Simulation summary

Ir₆O (P3̄m1) by r2SCAN → magnetization M 0.00 μ_B/atom
Pd4Ag3Hg (Cmcm) by r2SCAN → bulk elastic modulus 138 GPa
La2MgZrO6 (P21/c), (010) surface, against: GaAs by r2SCAN → IE (semilocal DFT) 6.29 eV, electron affinity (semilocal DFT) 1.44 eV
Au₄Hf₃Sn₄ (Cm) by HSE06 → computed minimum direct energy gap 0.79 eV, computed band gap in the presence of spin-orbit coupling 0.41 eV
Al₃CoSc₂ (P6₃/mmc) by r2SCAN → formation energy per atom -0.54 eV/atom
Al₅In₂N₄ (P3m1), (0001) facet by r2SCAN (remark: on the Al side of (0001), nearest to Al) → EFS(H₂ dissociation, adjacent fragments, r²SCAN) 0.35 eV
Cs₂CuGaLi₂Se₄ (C222) by r2SCAN → mean atomic volume 26.2 Å^3/atom
I₆Li₃Sc (P31m) by r2SCAN → crystallographic density Dx 3.82 g/cm3, E_coh 2.97 eV/atom
C₂TeZr₃ (P3̄m1) by r2SCAN → formation energy per atom -0.98 eV/atom
Hf₃NSi₃TaW (P6₃22), (112̄1) facet by r2SCAN → surface energy σ 2.43 J/m²
Ga₂Mo (P6₂22), (112̄1) facet by r2SCAN → workfunction 4.45 eV
Ga₂O₃Ti₅ (P3m1) by a learned potential, on a structure that the potential relaxed and DFT didn't → V_MLIP (MLIP-relaxed geometry, not DFT-relaxed) 13.12 Å^3/atom, formation energy from a machine-learning potential on its own relaxed structure without DFT relaxation -1.626 eV/atom, ΔE_MLIP vs. competing phases (MLIP-relaxed, not DFT-relaxed) 248 meV per atom
GeMoSi (P4/nmm) by rev-vdW-DF2 → mean atomic volume 14.4 Å^3/atom
Na26Li2Mg24RhBi25 (P2) by r2SCAN+rVV10 → crystallographic density Dx 4.96 g/cm3, formation energy ΔEcp relative to the most competing phases 45 meV per atom, E_coh 2.35 eV/atom, DOS at EF 0.17 per eV per atom
BCaClN₂Sr (Pnma) by an estimate of Ce³⁺'s light (r2SCAN+U ΔSCF and a learned potential's force constants) → predicted Stokes shift ΔS of the Ce³⁺ activator 0.28 eV, estimated spectral width of each of the two luminescence bands of trivalent cerium at 300 K 213 meV
Be4MoN4 (P63mc) by r2SCAN → computed band gap 1.66 eV
BCN (Pm) by r2SCAN+rVV10 → formation energy per atom -0.83 eV/atom
CHfN₂O₂Sr₂Y₂ (I4/mmm) by r2SCAN → formation energy per atom -2.08 eV/atom
BiV3O9 (C2221) by r2SCAN → magnetization M 0.00 μ_B/atom
Ti6Ru6OsAl (C2/m), (001) surface by r2SCAN → surface energy σ 3.05 J/m²
Cd₄In₄IrLi₃Pd₄ (P4̄3m), (111) facet by r2SCAN+rVV10 → surface energy σ 1.19 J/m²
AlAs₂CsS₄Se (P1) by r2SCAN → crystallographic density Dx 3.29 g/cm3, formation energy ΔEcp relative to the most competing phases 21 meV per atom, E_coh 3.47 eV/atom
Hf₂LaN₄Nb (P2₁/m) by r2SCAN → magnetization M 0.00 μ_B/atom
AsGaPd₅ (P4/mmm) by r2SCAN → formation energy per atom -0.50 eV/atom